Calculated properties

crystal, space group, method, reflectivity at 450 nm [%], reflectivity at 550 nm [%], reflectivity at 633 nm [%], reflectivity at 650 nm [%]
Al8GaPd2, C2/m, r2SCAN, 72, 69, 68, 68